At the r²SCAN level, LaCu6In6 (space group C2/m) shows a lattice parameter along the a axis of 10.70 Å, a b of 9.335 Å and a lattice parameter c of 5.425 Å.
According to PET-OMat-S (machine-learned potential), Al₄TeS₃ (space group Pm3̄m) has a Voigt–Reuss–Hill shear modulus of 27.58 GPa, an E_VRH of 72.99 GPa, an ω_max(Γ) of the simulation cell of 331.5 cm⁻¹, a Poisson's ratio (Voigt–Reuss–Hill average) of 0.323, a polycrystalline P-wave velocity of 5.515 km s⁻¹ and a polycrystalline shear wave velocity of 2.817 km s⁻¹.
According to HSE06, indium metal (In) (space group P4₁32) has a mean density of states in a window of roughly ±0.4 eV centred on E_F of 0.375 states/eV per atom.
According to SevenNet-0 (machine-learned potential), Hg₈BeMgS₄Se₆ (space group C2) has a Voigt–Reuss–Hill shear modulus of 12.28 GPa, an E_VRH of 33.73 GPa, an ω_max(Γ) of the simulation cell of 455.4 cm⁻¹, an energy relative to the composition-weighted average of MgHg₄S₂Se₃ and BeHg₄S₂Se₃ in their Imm2 forms of -4.840 meV atom⁻¹, a Poisson's ratio (Voigt–Reuss–Hill average) of 0.373 and a polycrystalline P-wave velocity of 2.986 km s⁻¹.